Formula; Case; Method; E_surf with the bulk solid and H₂ molecules as reference states [J m-2]
lonsdaleite germanium; (0001) facet, 9.9 Å film, hydrogen-capped; rSCAN; 0.266